First-principles data

At the r²SCAN level, Zr5Ti7O24 (P2) shows an energy above hull of 27 meV/atom, a cohesive energy of 7.07 eV/atom and a density of 4.95 g/cm³.